Calculated properties

According to GW (G0W0@r2SCAN), Br1 O4 Y3 (Cmcm, no. 63) has a calculated band-gap energy of 6.35 eV.
Measurements on Ca3 N2 (α, anti-bixbyite, Ia-3) find a band gap of 1.55 eV. According to GW (G0W0@r2SCAN), Ca3 N2 (R-3c, no. 167) has a calculated band-gap energy of 1.87 eV.